DFT results

Calculations on Ni2GaSi (P21) (slab: large) with r²SCAN (remark: +0.59 eV on another face) yield a r2SCAN adsorption energy of H relative to that of Cl of 1.00 eV.